Q: What does r2SCAN+U give for Ce3CmV4O16 in C222?
A: The d_NN(V–O) is 1.71 Å, the d_NN(Cm–O) is 2.40 Å and the d_NN(Ce–O) is 2.42 Å.